Calculated properties

1. interfacial Ti in the Ru(0001)/N-TiN(111) coincidence interface (N-terminated TiN), one solute atom per 1.01 nm², matched at 16:13 surface cells, rotated by 13.9°, TiN strained by 0.3% and 0.3%: RPBE (remark: the same calculation in r2SCAN missed its lab check; an idealized interface, with no sites tried inside the TiN) Rice-Wang change in the work of separation per solute atom (negative if embrittling) (solute on the Ru fracture surface) 1.59 eV
2. interfacial oxygen interstitial in coincidence-matched CoSi2(111)/3C-SiC(111) with Si termination on both slabs, one solute atom per 1.10 nm², matched at 9:13 surface cells, rotated by 13.9°, SiC strained by 1.5% and 1.5%: DFT-PBEsol (remark: the same calculation in r2SCAN missed its lab check; an idealized interface, with no sites tried inside the SiC) Rice-Wang change in the work of separation per solute atom (negative if embrittling) (solute on the CoSi2 fracture surface) 0.07 eV
3. Σ5 (210)[001] symmetric tilt coincidence-site-lattice boundary in CsCl-type RuAl with Cl occupying the Ru site, one solute atom per 1.19 nm²: RPBE (remark: not checked against measurements) Rice-Wang change in the work of separation per solute atom (negative if embrittling) (solute at its most stable site on either fracture surface) -3.24 eV
4. C at the Cu(111)/TiN(111) coincidence interface with N-terminated TiN, one solute atom per 0.66 nm², matched at 4:3 surface cells, rotated by 30°, TiN strained by -2.4% and -2.4%: DFT (r2SCAN) (remark: this method missed its lab check; an idealized interface, with no sites tried inside the TiN) Rice-Wang change in the work of separation per solute atom (negative if embrittling) (solute on the TiN fracture surface) -1.91 eV, change in the work of separation per area (solute on the TiN fracture surface) -0.46 J/m²
5. interfacial S in the coincidence cell of Cu(111) on Ta-terminated trigonal Ta2N(0001), one solute atom per 0.72 nm², matched at 13:9 surface cells, rotated by 13.9°, Ta2N strained by -1.2% and -1.2%: RPBE (remark: the same calculation in r2SCAN missed its lab check; an idealized interface, with no sites tried inside the Ta2N; the conductor would break within itself first) Rice-Wang change in the work of separation per solute atom (negative if embrittling) (solute on the Ta2N fracture surface) -3.32 eV
6. Si at the Rh(111)/bilayer graphene coincidence interface, one solute atom per 0.81 nm², matched at 13:16 surface cells, rotated by 13.9°, graphene strained by -1.6% and -1.6%: r2SCAN+rVV10 (remark: the same calculation in r2SCAN missed its lab check; an idealized interface, with no sites tried inside the graphene; the host has moments that may be an artifact) Rice-Wang change in the work of separation per solute atom (negative if embrittling) (solute on the graphene fracture surface) 6.21 eV, change in the work of separation per area (solute on the graphene fracture surface) 1.23 J/m²
7. interstitial H at the coincidence interface of C54 TiSi2(001) with Si-terminated 3C-SiC(111), one solute atom per 0.59 nm², matched at 3:7 surface cells, rotated by 10.7°, SiC strained by 1.6% and 1%, with a the shortest axis and c the longest: DFT-PBEsol (remark: the same calculation in r2SCAN missed its lab check; an idealized interface, with no sites tried inside the SiC; includes a transfer of charge that parted faces wouldn't have) Rice-Wang change in the work of separation per solute atom (negative if embrittling) (solute on the SiC fracture surface) -1.60 eV
8. interfacial B in the Mo(110)/Ti-TiN(111) coincidence interface (Ti-terminated TiN), one solute atom per 0.98 nm², matched at 14:13 surface cells, rotated by 0.8°, TiN strained by 0.2% and -2.7%: DFT (r2SCAN) (remark: this method missed its lab check; an idealized interface, with no sites tried inside the TiN) Rice-Wang change in the work of separation per solute atom (negative if embrittling) (solute on the TiN fracture surface) 0.86 eV, change in the work of separation per area (solute on the TiN fracture surface) 0.14 J/m²
9. interstitial H at the metastable form of the coincidence interface of Al-terminated θ-CuAl2(001) with N-terminated WC-type TaN(0001), one solute atom per 1.08 nm², matched at 3:15 surface cells, rotated by 15°, TaN strained by 0.1% and -3.7%: DFT (r2SCAN) (remark: this method missed its lab check; an idealized interface, with no sites tried inside the TaN; the clean interface may be only metastable; a lower structure may exist; the fracture surfaces are metastable; the conductor would break within itself first) Rice-Wang change in the work of separation per solute atom (negative if embrittling) (solute on the TaN fracture surface) -1.13 eV, change in the work of separation per area (solute on the TaN fracture surface) -0.17 J/m²
10. Al in the Σ5 (001) twist grain boundary of BCC Mo, one solute atom per 0.99 nm²: RPBE (remark: only its sign in r2SCAN was checked against measurements) Rice-Wang change in the work of separation per solute atom (negative if embrittling) (solute left where the cleavage finds it) -0.71 eV
11. Cu impurity at the Σ9 (221)[1-10] symmetric tilt grain boundary in face-centered cubic Rh, one solute atom per 0.87 nm²: DFT (r2SCAN) (remark: only its sign was checked against measurements; the host has moments that may be an artifact) Rice-Wang change in the work of separation per solute atom (negative if embrittling) (solute at its most stable site on either fracture surface) -0.46 eV, change in the work of separation per area (solute at its most stable site on either fracture surface) -0.09 J/m²
12. Ti substituting for Al at the (101)[010] symmetric tilt grain boundary in θ-CuAl2, one solute atom per 0.92 nm²: DFT-PBEsol (remark: not checked against measurements; a lower structure of the clean boundary exists) Rice-Wang change in the work of separation per solute atom (negative if embrittling) (solute at its most stable site on either fracture surface) 0.19 eV
13. fcc Cu Σ27(115)[1-10] symmetric tilt grain boundary with a solute S atom, one solute atom per 1.00 nm²: DFT (r2SCAN) (remark: only its sign was checked against measurements; the fracture surfaces are metastable) Rice-Wang change in the work of separation per solute atom (negative if embrittling) (solute left where the cleavage finds it) -1.62 eV, change in the work of separation per area (solute left where the cleavage finds it) -0.26 J/m²
14. C segregant at the Ta-terminated Rh(111)/WC-type TaN(0001) coincidence interface, one solute atom per 1.00 nm², matched at 16:13 surface cells, rotated by 13.9°, TaN strained by 1.5% and 1.5%: RPBE (remark: the same calculation in r2SCAN missed its lab check; an idealized interface, with no sites tried inside the TaN; the conductor would break within itself first) Rice-Wang change in the work of separation per solute atom (negative if embrittling) (solute on the TaN fracture surface) -0.81 eV
15. Al at the Rh(111)/bcc Ta(110) coincidence interface, one solute atom per 0.75 nm², matched at 6:5 surface cells, rotated by 19.5°, Ta strained by -0.4% and -2.4%: DFT-PBEsol (remark: the same calculation in r2SCAN missed its lab check; an idealized interface, with no sites tried inside the Ta; the conductor would break within itself first) Rice-Wang change in the work of separation per solute atom (negative if embrittling) (solute on the Rh fracture surface) -0.13 eV
16. Cl substituting for Al at the RuAl(110)/Ta-terminated WC-type TaN(0001) coincidence interface, one solute atom per 1.51 nm², matched at 6:10 surface cells, rotated by 24.7°, TaN strained by 1.6% and -0.5%: DFT-PBEsol (remark: the same calculation in r2SCAN missed its lab check; an idealized interface, with no sites tried inside the TaN; the conductor would break within itself first) Rice-Wang change in the work of separation per solute atom (negative if embrittling) (solute on the RuAl fracture surface) -1.64 eV
17. Mn at the coincidence heterointerface of Cu(111) on Si-terminated 3C-SiC(111), one solute atom per 0.72 nm², matched at 13:9 surface cells, rotated by 13.9°, SiC strained by -1.4% and -1.4%: RPBE (remark: the same calculation in r2SCAN missed its lab check; an idealized interface, with no sites tried inside the SiC; the conductor would break within itself first; includes a transfer of charge that parted faces wouldn't have) Rice-Wang change in the work of separation per solute atom (negative if embrittling) (solute on the SiC fracture surface) 0.00 eV
18. Si segregant at the Ta-terminated Ir(111)/WC-type TaN(0001) coincidence interface, one solute atom per 1.02 nm², matched at 16:13 surface cells, rotated by 13.9°, TaN strained by 2.7% and 2.7%: RPBE (remark: the same calculation in r2SCAN missed its lab check; an idealized interface, with no sites tried inside the TaN; the conductor would break within itself first) Rice-Wang change in the work of separation per solute atom (negative if embrittling) (solute on the TaN fracture surface) -0.33 eV
19. Zr at the Cu(111)/α-quartz SiO2(0001) coincidence interface with O-terminated SiO2, one solute atom per 0.66 nm², matched at 4:1 surface cells, rotated by 0°, SiO2 strained by 2.8% and 2.8%: DFT-PBEsol (remark: the same calculation in r2SCAN missed its lab check; an idealized interface, with no sites tried inside the SiO2; the fracture surfaces are metastable; the conductor would break within itself first; the bare oxygen-rich face may have a lower form) Rice-Wang change in the work of separation per solute atom (negative if embrittling) (solute on the Cu fracture surface) 3.49 eV
20. Si at the Mo(110)/α-quartz SiO2(0001) coincidence interface with O-terminated SiO2, one solute atom per 1.19 nm², matched at 17:6 surface cells, rotated by 4.7°, SiO2 strained by -0.9% and -4.3%: RPBE (remark: the same calculation in r2SCAN missed its lab check; an idealized interface, with no sites tried inside the SiO2; the partner has distorted; the conductor would break within itself first; the fracture surfaces are metastable; the bare oxygen-rich face may have a lower form) Rice-Wang change in the work of separation per solute atom (negative if embrittling) (solute on the Mo fracture surface) -0.59 eV
21. Mo(110)/BCC Ta(110) coincidence interface doped with Nb, one solute atom per 0.63 nm², matched at 9:8 surface cells, rotated by 19.5°, Ta strained by 1.1% and 1.1%: RPBE (remark: the same calculation in r2SCAN missed its lab check; an idealized interface, with no sites tried inside the Ta; an atom of the conductor has entered the other material) Rice-Wang change in the work of separation per solute atom (negative if embrittling) (solute on the Mo fracture surface) -0.22 eV
22. Si at the coincidence interface of Ru(0001) with bcc Ta(110), one solute atom per 0.76 nm², matched at 6:5 surface cells, rotated by 19.5°, Ta strained by 0.2% and -1.8%: DFT (r2SCAN) (remark: this method missed its lab check; an idealized interface, with no sites tried inside the Ta; the conductor would break within itself first) Rice-Wang change in the work of separation per solute atom (negative if embrittling) (solute on the Ru fracture surface) -0.68 eV, change in the work of separation per area (solute on the Ru fracture surface) -0.14 J/m²
23. Zn solute at the (10-13)[1-210] symmetrical tilt grain boundary in hcp Ru, one solute atom per 0.67 nm²: DFT (r2SCAN) (remark: only its sign was checked against measurements; the host has moments that may be an artifact) Rice-Wang change in the work of separation per solute atom (negative if embrittling) (solute left where the cleavage finds it) -0.96 eV, change in the work of separation per area (solute left where the cleavage finds it) -0.23 J/m²
24. Ag at the Cu(111)/Ta-terminated rock-salt TaN(111) coincidence interface, one solute atom per 0.72 nm², matched at 13:9 surface cells, rotated by 13.9°, TaN strained by -2.3% and -2.3%: DFT-PBEsol (remark: the same calculation in r2SCAN missed its lab check; an idealized interface, with no sites tried inside the TaN; the partner has distorted; the conductor would break within itself first) Rice-Wang change in the work of separation per solute atom (negative if embrittling) (solute on the Cu fracture surface) -0.39 eV